tetragonal YNbO<sub>4</sub> (yttrium niobium oxide) (space group I-4m2); DFT-PBEsol; ΔH<sub>f</sub>: -3.2 eV/atom
orthorhombic LiAuPdO<sub>2</sub> (lithium gold palladium oxide) (space group Imm2); DFT (LDA) (remark: doubtful: it includes the strain energy of another functional's geometry); ΔH<sub>f</sub>: -0.8 eV/atom
hexagonal Zr<sub>2</sub>SO (space group P-6m2); DFT-PBE; ΔH<sub>f</sub>: -1.9 eV/atom
GaS (gallium sulfide), 2D form; vdW-DF-cx (remark: doubtful: it includes the strain energy of another functional's geometry); ΔH<sub>f</sub>: -0.7 eV/atom